First-principles data

r²SCAN predicts that YTaGe in P4/nmm has a volume of 21.1 Å³/atom.